Simulation summary

| Crystal | Space group | System | Functional | Remark | Surface energy [J/m²] |
|---|---|---|---|---|---|
| ordered BeGeAs0.5P1.5 | C2, No. 5 | (001) surface plane | r²SCAN+rVV10 | - | 1.3 |
| Sc2Co3Ge5 | Cmc2_1, No. 36 | (021) surface plane, non-spin-polarized | GGA-PBEsol | - | 1.6 |
| LaGeS3 | P2_1/c, No. 14 | (10-2) surface plane | r²SCAN+rVV10 | - | 0.5 |
| CaHf3N4 | Cmmm | (100) surface | r2SCAN meta-GGA | - | 1.4 |
| ScTiO | P4/nmm, No. 129 | (110) surface plane | r2SCAN meta-GGA | - | 1.4 |
| Zr4Zn3 | P6/mmm, No. 191 | (0001) surface plane | r2SCAN meta-GGA | - | 1.8 |
| ZrMnSi2 | Immm, No. 71 | (101) surface plane | r2SCAN meta-GGA | - | 2.0 |
| ordered Hf0.25Zr0.75 | P6_3/mmc, No. 194 | (10-12) surface plane | r2SCAN meta-GGA | - | 1.9 |
| Sc2OsPt | Fm-3m, No. 225 | (331) surface plane | r2SCAN meta-GGA | - | 2.1 |
| TiNiSi-type LaPtSn | - | (100) surface plane | r²SCAN+rVV10 | - | 1.3 |
| Ta2FeAl3 | P6_3/mmc, No. 194 | (20-21) surface plane | r2SCAN meta-GGA | - | 2.2 |
| Lu7Y8CuO16(O2)8 | P1, No. 1 | (01-1) surface plane | r2SCAN meta-GGA | may be polar | 1.3 |
| Ti2CuGa | P4/mmm, No. 123 | (311) surface plane | r2SCAN meta-GGA | - | 2.0 |
| wurtzite-stannite Cu2ZnGeS4 | Pmn21 | (110) surface | r²SCAN+rVV10 | - | 0.5 |
| RbCo2Al9 | P6/mmm, No. 191 | (11-20) surface plane, non-spin-polarized | r2SCAN meta-GGA | - | 1.3 |
| V6O13 (hexavanadium tridecaoxide) | C2/m, No. 12 | (001) surface plane | r2SCAN meta-GGA | - | 0.4 |
| ZrNiAu | I4mm | (110) surface, no spin | r2SCAN meta-GGA | - | 1.5 |
| CeRhSi3 | I4mm | (112) surface | r2SCAN meta-GGA | - | 1.4 |
| CuTeSe | P213 | (100) surface | r²SCAN+rVV10 | - | 0.4 |
| Ca3CuSi2 | Pnma, No. 62 | (013) surface plane | r²SCAN+rVV10 | - | 0.8 |
| Mg40Zn7SnN32 | Imm2 | (121) surface | r2SCAN meta-GGA | may be polar | 1.2 |
| ordered Sr4Ga0.5Al5.5O12Se | P-4, No. 81 | (111) surface plane | r2SCAN meta-GGA | may be polar | 1.3 |
| MgFeCrO4 | Imma, No. 74 | (001) surface plane | r²SCAN+U | may be polar | 1.6 |
| CsCuZrSe3 | Cmcm, No. 63 | (001) surface plane | r2SCAN meta-GGA | - | 0.4 |
| Bi31CrO32Se16 | Cmm2, No. 35 | (001) surface plane, differently terminated | r2SCAN meta-GGA | may be polar | 1.1 |
| V2GaN MAX phase | - | (10-12) surface plane | r2SCAN meta-GGA | - | 1.8 |
| Ba2ZnSb2 | Ibam, No. 72 | (130) surface plane | r²SCAN+rVV10 | - | 0.6 |
| Mn3Co4Ga | Im-3m, No. 229 | (100) surface plane | r2SCAN meta-GGA | - | 2.0 |
| BiZr4Te3 | Pmmn | (001) surface | r²SCAN+D4 | - | 0.2 |
| AgRhS2 | R3m, No. 160 | (10-14) surface plane | r2SCAN meta-GGA | may be polar | 0.6 |
| ZnIn2SnP4 | I-4, No. 82 | (213) surface plane | r²SCAN+rVV10 | - | 1.0 |
| TaNi2Al5 | I4/mmm, No. 139 | (116) surface plane, non-spin-polarized | r2SCAN meta-GGA | - | 1.8 |